{"formula": "Co2Ni8Pd", "sg": "No. 12", "xc": "r2SCAN", "Co 3d projected DOS at the Fermi level (states/eV per Co atom)": 0.82, "Ni 3d projected DOS at the Fermi level (states/eV per Ni atom)": 0.98, "Pd 4d projected DOS at the Fermi level (states/eV per Pd atom)": 0.49}
{"formula": "Sr2PoO4", "sg": "Pbam", "xc": "r2SCAN", "electron density-of-states effective mass [m₀]": 2.2, "conduction band effective density of states N_c at 300 K [per cm³]": 8e+19, "energy offset of the second conduction band from the first [eV]": 0.00, "effective mass of a hole (m*_h) [m₀]": 2.1, "density of states effective mass of holes [m₀]": 4.8, "valence band effective density of states N_v at 300 K [per cm³]": 2.7e+20}